Computed values

According to r²SCAN, Cs₂Ce₂O₅ [C2/m] has a distance to the next valence band of 0.00 eV.
At the r²SCAN level, ZnSnAsP [Cc] shows a distance to the next valence band of 0.00 eV.
At the r2SCAN+rVV10 level, C₂₆H₃₂N₂ [P1̄] shows a distance to the next valence band of 0.15 eV.
At the r2SCAN+rVV10 level, K₂NaOCl [Amm2] shows a distance to the next valence band of 0.00 eV.
At the r²SCAN level, RbH₃Cl₄ [R3̄c] shows a distance to the next valence band of 0.00 eV.
At the r2SCAN+rVV10 level, AlTeS3 [P21/c] shows a distance to the next valence band of 0.00 eV.
According to r²SCAN, K₂TeO₃ [P3̄] has a distance to the next valence band of 0.25 eV.
At the r²SCAN level, RbRh(SO₄)₂ [C2/m] shows a distance to the next valence band of 0.23 eV.
At the r2SCAN+rVV10 level, rock-salt KCl [Fm3̄m] shows a distance to the next valence band of 0.00 eV.
At the r2SCAN+rVV10 level, CdBr₂·2H₂O [C2/m] shows a distance to the next valence band of 0.47 eV.
At the r2SCAN+rVV10 level, C11H11ClN2O6S [P-1] shows a distance to the next valence band of 0.02 eV.
According to r2SCAN+rVV10, CsHgSbCl₆ [P312] has a distance to the next valence band of 0.71 eV.
At the r²SCAN level, NaTaO₂ [P6₃/mmc] shows a distance to the next valence band of 0.42 eV.
At the r2SCAN+rVV10 level, KTl₂PaS₄ [P2/m] shows a distance to the next valence band of 0.89 eV.
At the r²SCAN level, RbTlMgF6 [Imma] shows a distance to the next valence band of 0.00 eV.
According to r2SCAN+rVV10, Na₃Ba₂SrBiSb₂ [Amm2] has a distance to the next valence band of 0.04 eV.